## N_O defect in amorphous InGaZnO4, at an O site originally bonded to Ga at 1.84 Å, Ga at 1.88 Å, Zn at 2.03 Å
HSE06 (relaxed in HSE06) results
remark: a learned potential made the glass; not checked against measurements, and a related check on crystals missed; one site in one model
(0/+1) defect level below the bottom of the conduction band: 0.88 eV
(-1/0) defect level below the bottom of the conduction band: 0.97 eV
(-1/+1) defect level above the top of the valence band: 1.70 eV
(0/+1) defect level above the top of the valence band: 1.75 eV
(-1/0) defect level above the top of the valence band: 1.66 eV